DFT results

hexagonal AlN (layered, sheets fixed flat) with an average In cation-site occupancy of 25% and the dopants limited to every second layer perpendicular to c, fully relaxed Al₃₆In₁₂N₄₈ supercell by r2SCAN meta-GGA (remark: not checked against measurements) -> energy relative to the wurtzite phase 391.4 meV per formula unit
a-InGaZnO (In:Ga:Zn = 3:1:2), Zn atom (bonded to 5 O; 3.40 Å from the defect) at an O vacancy holding two H (charge 0; as two H on metals; the missing O was bonded to 2 In and 1 Ga; nearest metals In at 1.8 Å, Ga at 2.1 Å, In at 2.4 Å, Ga at 3.1 Å and Zn at 3.4 Å) by r2SCAN meta-GGA (remark: not checked against measurements; a learned potential made the glass; includes a lasting rearrangement of the glass; with the core hole its sign may differ) -> Zn 1s binding energy shift in the initial-state approximation, relative to the Zn mean in the pristine film -0.17 eV, defect-induced initial-state shift in the Zn 1s binding energy of the same atom -0.06 eV
cyclo[CH2CH2CH2CH2CH] adsorbed on Co/Si-terminated CoSi(100) by optB88-vdW//rev-vdW-DF2 (remark: the same calculation in rev-vdW-DF2 missed its lab check) -> formation energy referenced to gas-phase CH₄ and H₂ 3.15 eV
clean copper (111) surface, ordered monolayer of the carboxylic acid C13H10O2 (R-COOH → RCOO* + ½ H2, R = biphenyl-4-yl), 2-molecule cell, 4.55 molecules/nm² by rev-vdW-DF2 (remark: this kind of calculation missed its lab check; such changes were mostly too negative) -> work function change upon coating -1.40 eV
(111) surface of silicon with every outermost atom terminated by a single hydrogen atom, etch step (*Si)Si(OH)3 + HCl(g) → *SiH + SiCl(OH)3(g) (HCl breaking the last Si-Si back bond), in-plane cell area of 1.15 nm² by RPBE//r2SCAN+rVV10 (remark: not checked against measurements) -> adsorption energy ΔE_ads of the unreacted species (more negative = more strongly bound) -0.07 eV, reaction energy ΔEr (free reactants → free products) -1.04 eV, ΔE (separated reactants → adsorbed products) -0.91 eV, desorption energy of the gas-phase product -0.13 eV
Si–Cl bond rupture by F⁻(aq) in the post-halogen-etch silicon model cluster Si(SiH₃)₃–Cl, no further explicit waters, etchant at 1 mol/L, direct path with no adduct by r2SCAN-D4/SMD//B3LYP-D4 (remark: this method missed its lab check; rough, as its top isn't a saddle; with so few waters the separated reactants lie too high, so the etchant seems too reactive) -> ΔG‡(25 °C, largest rise from reactants or any earlier minimum) 17.2 kJ mol⁻¹, common logarithm of the transition-state theory (TST) rate per bond per second in 1 molar etchant at 25 °C 9.8
gas-phase dissociative ionization e⁻ + Zr(MeCp)Me → Zr(MeCp) + CH3⁺ + 2 e⁻ by r2SCAN-D4//ωB97X-D3(BJ) (remark: not checked against measurements; a ground state's spin is unsure) -> thermochemical threshold at 0 K 13.01 eV
amorphous InGaZnO4 (cooled at 270 K/ps), Ga atom (with a share of the trapped electrons; neighbours O at 1.87, 1.89 and 1.96 Å; nearest metal In at 2.71 Å; 1.67 Å from the defect) at an O vacancy (charge 0; the missing O was bonded to 1 In and 2 Ga; nearest metals Ga at 1.7 Å, In at 2.0 Å, Ga at 2.1 Å, Ga at 3.0 Å and Zn at 3.3 Å) by r2SCAN ΔSCF (remark: not checked against measurements; a learned potential made the glass) -> gallium 2p core-level binding energy minus its mean value in the film without defects -0.78 eV
bare Mo(110), C atom (bonded to 2 H, C and Zn, and to Mo of the surface) of intact adsorbed ZnEt2, coverage 0.89 per nm² by RPBE ΔSCF on r2SCAN+rVV10 geometries (remark: not checked against measurements; at best metastable, as a reacted form is lower) -> core-level C 1s binding-energy shift (relative to C bonded to 2 H, C and Zn in gaseous ZnEt2, after adding the adsorbate-free surface's work function) -1.15 eV
polar orthorhombic (Pca21) HfO₂ with Ce on 6.25% of the cation sites, Hf₃₀Ce₂O₆₄ SQS (one configuration), (111) film strained biaxially by -1%, collective polarization reversal with role reversal of polar and spacer layers by r2SCAN meta-GGA (remark: not checked against measurements) -> energy of the switched state referenced to the as-built state, dopants staying on the same sites 0.0 meV per formula unit, spontaneous polarisation along c, taken as half the switched charge 51.2 μC/cm²
cubic BAs [F-43m], interstitial F, charge -1, no free-carrier scattering, 1e20 defects/cm³ by PBEsol (partly with r2SCAN force constants) + T-matrix and Boltzmann transport (remark: the same calculation in r2SCAN missed its lab check on dopants that give free carriers) -> mode-averaged phonon-defect scattering rate at 1.5 THz with only the interatomic force constants (IFCs) perturbed 0.15 ns⁻¹, mode-averaged phonon-defect scattering rate at 2 THz with only the interatomic force constants (IFCs) perturbed 0.48 ns⁻¹, mode-averaged phonon-defect scattering rate at 3 THz with only the interatomic force constants (IFCs) perturbed 2.6 ns⁻¹, mode-averaged phonon-defect scattering rate at 4 THz with only the interatomic force constants (IFCs) perturbed 13 ns⁻¹, mode-averaged phonon-defect scattering rate at 6 THz with only the interatomic force constants (IFCs) perturbed 16 ns⁻¹, mode-averaged phonon-defect scattering rate at 8 THz with only the interatomic force constants (IFCs) perturbed 19 ns⁻¹
amorphous Al₂O₃ film surface with an areal OH density of 7.2/nm², reaction O-H* + MoO2Cl2 → O-MoO2Cl* + HCl at a full inhibitor layer of 1,3-diisopropylimidazol-2-ylidene (bound by IiPr → IiPr*; 0.9 per nm²), lateral cell area 1.11 nm², under 10 Pa of gas by transition-state theory on HSE06-D3(BJ)//r2SCAN+rVV10 (remark: not checked against measurements; one patch of a glass that a learned potential made; the slab has a lower form; with estimated vibrations) -> activation energy of the reaction from the adsorbed state, from the local Arrhenius slope at 400 °C 0.79 eV, log10[k(400 °C)/s⁻¹] for the adsorbed precursor state reacting 7.3, log kb (base 10, backward reaction, s⁻¹) at 400 °C 7.0, Arrhenius activation energy of the gaseous product's desorption step, 400 °C 0.68 eV, log10(k_des/s⁻¹) of the gaseous product at 400 °C 10.1, lg of the reactive collision probability at the surface at 400 °C 0.0